Calculated properties

Crystal; Symmetry; Case; Functional; Remark; Result
α-Al2O3; R-3c, #167; Zn–H defect pair (Zn_Al–H_i), charge -1, spin 1/2, about C3 symmetry, nucleus: Al with 6 O at 1.88 to 1.97 Å and 1 H at 1.95 Å, 1.95 Å from the atom with the most spin; hybrid DFT (HSE06); this charge is never the stable one; "quadrupole coupling eQVzz/h of ²⁷Al 1.07 MHz; field-gradient asymmetry η 0.00; net spin on the atom (in its Voronoi cell) 0.002 electrons; net s spin on the atom (in its PAW sphere) -0.003 electrons; net p spin on the atom (in its PAW sphere) -0.001 electrons; net d spin on the atom (in its PAW sphere) 0.005 electrons"
non-crystalline In2O3; -; "O atom (bonded to 3 In; 2.72 Å from the defect) at an O vacancy holding two H (charge 0; as two H on metals; the missing O was bonded to 4 In; nearest metals In at 2.0 Å, In at 2.2 Å, In at 2.3 Å, In at 2.4 Å and In at 3.3 Å)"; DFT (r2SCAN); "not checked against measurements; a learned potential made the glass; with the core hole its sign may differ"; "initial-state O 1s binding-energy shift (relative to its element's mean in the defect-free film) -0.08 eV; initial-state O 1s binding-energy shift (relative to the same atom without the defect) -0.31 eV"
initially bare bixbyite Y2O3(111), after replacing 0.5 O per nm² by S; -; reaction O(surface) + 1/2 S2(g) → S(surface) + 1/2 O2(g), 1.94 nm² cell; rev-vdW-DF2//r2SCAN+rVV10; not checked against measurements; mean reaction energy (from zero up to this coverage) 1.46 eV
Zn-doped cubic BN (F-43m) with 1.56% of the B sites substituted (1.3×10²¹ cm⁻³); -; regularly spaced neutral dopants, constrained to the pristine r2SCAN cell, no SO coupling; HSE06 on r2SCAN geometries; "not checked against measurements; its carriers are neither clearly free nor bound; the valence band edge is ill-defined"; "shift on doping of the lowest level into which the valence band edge splits (minority spin) -0.259 eV; spectral weight of the lowest level into which the valence band edge splits (minority spin) 61 %; shift on doping of the second-lowest level into which the valence band edge splits (minority spin) 0.614 eV; spectral weight of the second-lowest level into which the valence band edge splits (minority spin) 36 %"